## W(CO)₆ on unpassivated, bare Ti(0001), adsorbed without dissociation, 0.84/nm²
rev-vdW-DF2 results
remark: the program warned about an electronic state
shortest bond from adsorbate W to surface Ti: 2.72 Å

## HCl* + O* → OH* + Cl* on the aluminum-terminated (10-11) surface of Ni₂Al₃
harmonic transition-state theory on optB88-vdW//rev-vdW-DF2 results
remark: the same calculation in rev-vdW-DF2 missed its lab check on barriers
log10 of the forward rate constant in s⁻¹ at 200 °C, per site at unit coverages: 11.9
log10 of the forward rate constant in s⁻¹ at 300 °C, per site at unit coverages: 11.8
log10 of the forward rate constant in s⁻¹ at 400 °C, per site at unit coverages: 11.8
base-10 logarithm of the per-site reverse rate constant in s⁻¹ at 300 °C and unit coverages: 1.1

## amorphous In-Ga-Zn-O (In:Ga:Zn = 2:3:1), Ga atom (bonded to 4 O; 2.57 Å from the defect) at interstitial H (charge +1; as a hydroxyl; nearest metals Ga at 2.5 Å, Ga at 2.6 Å, Ga at 2.6 Å, Zn at 2.7 Å and In at 2.8 Å)
LAK on r2SCAN geometries results
remark: such values missed their lab check; a learned potential made the glass; the sign means little, as η is near 1
C_Q(⁷¹Ga): 17.3 MHz

## atomic Si adlayer on Ir(100), surface cell area 1.19 nm²
rev-vdW-DF2 results
remark: lies above a mixture of thinner and denser layers in rev-vdW-DF2
surface work function at 8.4 adsorbates/nm²: 5.11 eV
mean atoms-in-molecules (Bader) net charge per adsorbate at 8.4 per square nanometre: 0.78 e

## zinc-blende gallium(III) phosphide, W_Ga, charge +1, spin 1, about Td symmetry, nucleus: Ga with 4 P at 2.36 to 2.37 Å, 7.71 Å from the atom with the most spin, mean of 12 alike
HSE06 hybrid DFT results
remark: the isotropic part lacks core polarization
A_iso(⁶⁹Ga): 2.14 MHz
dipolar hyperfine coupling T(⁶⁹Ga) (A∥ = A_iso + 2T): 0.19 MHz

## o-hafnium dioxide (space group #29), (Hᵢ + C_O) complex, charge 0, spin 1/2, on the O site with 3 Hf at a mean 2.10 Å, about C1 symmetry, nucleus: O with 3 Hf at 2.04 to 2.19 Å, 2.62 Å from the atom with the most spin
HSE06 hybrid DFT results
remark: this charge is never the stable one; the electron may be partly the host's own
¹⁷O HFC principal value A_ii (lowest in magnitude): -12.2 MHz
intermediate-magnitude principal value of the ¹⁷O hyperfine tensor: -12.5 MHz
¹⁷O principal hyperfine coupling constant (largest in magnitude): -39.4 MHz
core spin-polarisation contribution to A_iso(¹⁷O): 7.37 MHz

## atomic oxygen on η2-CuAl(001) with Al/Cu termination, b < c < a axis convention, surface cell area 1.23 nm²
rev-vdW-DF2 results
remark: the surface itself rearranges
surface work function at 8.1 adsorbates/nm²: 4.85 eV
mean atoms-in-molecules (Bader) net charge per adsorbate at 8.1 per square nanometre: -1.64 e

## a regular As-As bond near the interface of Al2O3 on As-terminated In0.5Ga0.5As(001), 1.2 Å into the In0.5Ga0.5As from interface 1, the upper As-terminated (001) face of In0.5Ga0.5As against Al2O3, total charge 0, reaction: among the atoms of As-As + NH3, a step that breaks As-Al, O-Al and N-H and forms As-H
r2SCAN+rVV10 + transition-state theory with a kT/h prefactor results
remark: one path at one site in one model; a more direct path may be much lower; the reactants have a lower arrangement; not checked against measurements
lg(k_f/s⁻¹), ZPE-corrected, at 125 °C: 0.9
lg(k_f/s⁻¹), ZPE-corrected, at 400 °C: 6.0

## 3C-SiC (space group F-43m), interstitial Si, 3C polytype, charge +3, spin 1/2, about C3v symmetry
DD-PBE0 on HSE06 geometries results
remark: the cell is far too small for this state
total carbon spin population: 0.23 electrons
total silicon spin population: 0.78 electrons

## the aqueous cleavage of the Ge-N bond of GeF3-NH2 (a cluster model of the oxidised surface of a nitride of Ge) by HF with H3O⁺, 3 further explicit waters, etchant at 1 mol/L, its parts already together, associative path
ωB97M-V/SMD//B3LYP-D4 results
remark: this method missed its lab check
Gibbs free energy of activation ΔG‡ at 25 °C for the greatest climb from the reactants or any previously reached minimum: 97.2 kJ/mol
base-10 logarithm of the per-bond Eyring rate in s⁻¹ at 25 °C and a pre-associated etchant concentration of 1 mol L⁻¹: -4.2

## silicon-I, (Se_Si + S_Si) complex, charge +1, spin 1/2, about C3v symmetry, nucleus: Si with 4 Si at 2.35 to 2.36 Å, 3.86 Å from the atom with the most spin, mean of 3 alike
PBEsol on HSE06 geometries results
remark: probably depends on the cell's size; sensitive to the k-mesh; the isotropic part lacks core polarization
²⁹Si Fermi contact term: -13.3 MHz
A_dip(²⁹Si) (A∥ = A_iso + 2A_dip): -0.32 MHz

## α-cristobalite SiO2(101) with 4.9 single silanols per nm², band of the O-H stretch of hydrogen-bonded OH bonded to Si (the higher in wavenumber of 2 such; one mode per cell) at the reacting site before the step O-Mo(NMe2)3* → O-MoH(NMe2)2* + MeN=CH2 (earlier: Mo(NMe2)4 binds at O-H and loses NMe2 as HNMe2), 1.6 nm² cell
DFT (PBEsol) results
⟨d⟩ of the stretching bonds: 0.999 Å

## vdW bilayer of GaS with zero twist angle and AbbA BccB stacking, under -4% biaxial strain, stacking listed bottom to top, anions in uppercase
r2SCAN+rVV10 results
remark: not checked against measurements
E_VBM − E_vac (top-side vacuum, k at 0.25 of Γ→K): -6.493 eV
VBM weight on layer 1 from the bottom: 49 %
VBM weight on layer 2 from the bottom: 51 %
K-valley conduction band edge E_c relative to the vacuum level on the upper side: -3.823 eV
layer 1 contribution to the CBM (layers counted from the bottom): 98 %
layer 2 contribution to the CBM (layers counted from the bottom): 2 %

## short-circuited WSi₂(110)/wurtzite AlN(0001)/WSi₂(110) capacitor, 8 cation planes thick, tetragonal WSi2 strained to fit the film, abrupt single-domain model, polarized from bottom to top, with one N vacancy in the outermost layer at the top interface, one per 75 Å², neutral cell
RPBE on r2SCAN+rVV10 geometries results
remark: not checked against measurements; an electrode reconstructed
vacancy creation energy referred to N₂ at 0 K, with no correction: 2.53 eV

## adsorbate-free RuAl(110), ordered monolayer of the phosphonic acid C12H11O3P (R-PO(OH)2 → RPO3H* + ½ H2, R = biphenyl-4-yl), grafting density 3.99 molecules/nm², 2 per simulation cell
rev-vdW-DF2 results
remark: not checked against measurements; r2SCAN+rVV10's magnetism here may be an artefact
ΔE_rxn per molecule (vs uncoated surface + gas, negative if favourable): -2.56 eV
ΔE_rxn per unit area (vs uncoated surface + gas, negative if exothermic): -10.2 eV/nm²
work function of the unfunctionalized surface: 4.94 eV

## HZO (space group #7), (Y_Hf + Sc_Hf) complex, polar orthorhombic phase, Hf and Zr in alternate (001) planes, charge -1, spin 1/2, about C1 symmetry, nucleus: Zr with 7 O at 2.04 to 2.24 Å, 2.14 Å from the atom with the most spin
PBEsol on HSE06 geometries results
remark: this charge is never the stable one
quadrupolar coupling constant of ⁹¹Zr: 16.9 MHz
spin density integrated over the atom's Voronoi cell: -0.007 electrons

## initially bare ZrN(100) in which 4.8 N per nm² have been substituted by O, removal of one surface atom as Zr(g), 0.84 nm² surface cell
r2SCAN+rVV10 results
remark: not checked against measurements; an upper bound
energy of removal at the most favourable site found, using surface ligands where any are needed: 7.30 eV

## perovskite-phase BaTiO₃ with Sr occupying 6 of the Ba sites and Hf occupying 6 of the Ti sites in 8 formula units, one SQS cell, zero stress, Cc symmetry
DD-PBE0 on r2SCAN+rVV10 geometries results
remark: not checked against measurements
calculated energy band gap: 4.9 eV

## rutile titania, (V_O + Mg_Ti) complex, charge +1, spin 1/2, about C1 symmetry, nucleus: O with 3 Ti at 1.93 to 2.14 Å, 2.58 Å from the atom with the most spin
HSE06 hybrid DFT results
remark: this charge is never the stable one
isotropic ¹⁷O HFCC: -11.9 MHz
A_dip(¹⁷O) (A∥ = A_iso + 2A_dip): -10.0 MHz
¹⁷O NQCC: -1.86 MHz
EFG asymmetry parameter η: 0.81
spin density integrated over the atom's Voronoi cell: 0.057 electrons
N_s↑ − N_s↓ in the atom's PAW sphere: 0.002 electrons

## Nb2N (space group P-31m), dissolved Sc, rich limits set by the pure elements or spontaneous vacancies, ignoring other compounds
optB86b-vdW on r2SCAN geometries results
remark: the same calculation in r2SCAN missed its lab check
equilibrium activation energy for diffusion by the Nb vacancy mechanism, relative to its most stable site (Nb-rich limit): 6.24 eV
equilibrium activation energy Q for diffusion via Nb vacancies in the N-rich limit, measured from its lowest-energy site: 4.67 eV

## zinc-blende gallium(III) arsenide (space group #216), (Hᵢ + Ga_As) complex, N↑ − N↓ equivalent to 0 μB at q = +1 and 1 μB at q = 0
HSE06 + one-dimensional multiphonon theory results
remark: the spin is unsure; near or past the s-wave limit, so it only shows fast capture; such values missed their lab check badly, and real capture can be far faster
σ_p (direct multiphonon, 300 K, q = 0): 1.9e-13 cm²
σ_p (direct multiphonon, 150 K, q = 0): 3.4e-13 cm²
σ_p (direct multiphonon, 450 K, q = 0): 1.3e-13 cm²
direct multiphonon rate coefficient for hole capture at T = 300 K into the defect with initial charge q = 0: 2.8e-06 cm³/s
E_a of the hole-capture cross-section σ_p(T) around 300 K (initial charge state q = 0): -0.02 eV

## AlI3 adsorbed on Al/Sc-terminated Al3Sc(111) precovered with 8.6 Cl per nm², 1.16 nm² cell
optB88-vdW//rev-vdW-DF2 results
remark: the same calculation in rev-vdW-DF2 missed its lab check on clean surfaces
energy of adsorption (negative = exothermic): -0.88 eV

## 2H-aluminum nitride, Au_Al, charge +1, spin 3/2, about C3v symmetry, nucleus: Al with 4 N at 1.88 to 1.89 Å, 3.14 Å from the atom with the most spin, mean of 3 alike
r2SCAN on HSE06 geometries results
remark: the isotropic part lacks core polarization
²⁷Al isotropic hyperfine coupling constant: -2.72 MHz
²⁷Al anisotropic hyperfine constant b (A∥ = a + 2b): 0.45 MHz

## polar orthorhombic (Pca21) ZrO2, (101) film at +3% biaxial strain, uniform polarization reversal through the tetragonal structure
r2SCAN meta-GGA results
remark: not checked against measurements; the tetragonal structure is distorted
P_s = ΔP/2 along the c axis: 37.0 μC/cm2